At the SCAN level, neutral Al on the In site (AlIn) in CuAu-I In0.5Al0.5As (relative to the pure elements, supercell of 32 atoms) (remark: doubtful: it includes the strain energy of another functional's geometry) shows a formation energy of -0.54 eV.
At the DFT-LDA level, neutral Sb on the Te site (SbTe) (next to 3 Ga) in trigonal Ge2SbGaTe5 in P3m1 (relative to the pure elements, supercell of 36 atoms) (remark: doubtful: it includes the strain energy of another functional's geometry) shows a formation energy of 0.34 eV.
At the PW91 level, neutral In on the Ga site (InGa) in rhombohedral ScIn2GaO6 in R3 (relative to the pure elements, supercell of 40 atoms) (remark: doubtful: it includes the strain energy of another functional's geometry) shows a formation energy of 1.21 eV.
According to DFT (PBE), a neutral N interstitial in rhombohedral Sb in R-3m (under -2% of biaxial strain in the (0001) plane, 32-atom cell, from the pure elements) (remark: doubtful: it includes the strain energy of another functional's geometry) has a formation energy of 2.31 eV.
At the MACE-MPA-0+D3(BJ) (machine-learned potential) level, a neutral missing O atom (VO) (3-fold site) in monoclinic LiBO2 (relative to the pure elements, supercell of 32 atoms) shows a formation energy of 6.53 eV.
At the DFT (PBE) level, neutral H in an interstitial position (H_i) in trigonal ordered PbGe2.5Si2.5 in P3m1 (relative to the pure elements, supercell of 36 atoms) (remark: doubtful: it includes the strain energy of another functional's geometry) shows a formation energy of 0.85 eV.
According to DFT-LDA, a neutral missing Al atom (VAl) in orthorhombic In2AlNAs2 in Imm2 (relative to the pure elements, supercell of 30 atoms) (remark: doubtful: it includes the strain energy of another functional's geometry) has a formation energy of 2.71 eV.
According to MACE-MPA-0 (machine-learned potential), neutral Bi on the Ga site (BiGa) in rhombohedral BiGaO3 in R3c (relative to the pure elements, supercell of 30 atoms) has a formation energy of 3.32 eV.
At the DFT (PBE) level, a neutral missing Mg atom (VMg) in orthorhombic MgNiF4 in Cmmm (relative to the pure elements, supercell of 24 atoms) (remark: doubtful) shows a formation energy of 9.04 eV.
According to PBE+D4, neutral Se on the Te site (SeTe) (site 4 of 5) in monoclinic BiSb3SeTe5 in Cm (relative to the pure elements, supercell of 30 atoms) (remark: doubtful: it includes the strain energy of another functional's geometry) has a formation energy of -0.09 eV.
At the PET-OMAD-S (machine-learned potential) level, a neutral Zr vacancy in Zr2TaC in P63/mmc (32-atom cell, from the pure elements) shows a formation energy of 4.93 eV.
According to r²SCAN+rVV10, neutral S on the Se site (SSe) in trigonal WMoS3Se in P3m1 (relative to the pure elements, supercell of 24 atoms) (remark: doubtful: it includes the strain energy of another functional's geometry) has a formation energy of -0.54 eV.